Simulation summary

| crystal | case | method | remark | lattice thermal conductivity at 300 K (with only the defect's force-constant change) [W/(m K)] |
|---|---|---|---|---|
| zincblende silicon carbide | sodium incorporated on the carbon sublattice, charge +2, 1 unpaired electron, Na relaxed off the site, no free-carrier scattering, 1e20 defects/cm³ | PBEsol (partly with r²SCAN force constants) + T-matrix and Boltzmann transport | the same calculation in r2SCAN missed its lab check on dopants that give free carriers; the defect's scattering is probably a little low; leaves out scattering by the defect's spin or reorientation; from a small supercell, whose images affect the defect strongly; rough, as an atom is too loosely held to be harmonic | 142 |